SrAl₂As₂O₇ (R32) by r2SCAN => optical dielectric constant calculated with r2SCAN 2.94
Ca₃ZnTe₄ (P4̄3m) by r2SCAN+rVV10, for one domain at 0 K => absolute c-axis piezoelectric strain coefficient d33 0.0 pC/N
Sc₄Ge₃ (I4̄3d), temperature: 300, mass of: Ge, mass: 45.0 by Boltzmann equation in the hybrid HSE06, with Ge's mass set to 45 => mean relative phonon linewidth at 300 K (BTE, HSE06, one element's mass changed) 0.74 %, relative coherence contribution to the lattice thermal conductivity at 300 K (BTE, HSE06, mass of one element modified) 7.02 %, HSE06-BTE ratio of four-phonon to total scattering for heat-conducting modes at T = 300 K, with the mass of one atomic species altered 5.4 %, MFP above which phonons carry half of the heat at 300 K (HSE06 Boltzmann transport, mass of one element altered) 21.3 nm
Bi₄MgTe₇ (P3̄m1) by HSE06 => computed bandgap 0.98 eV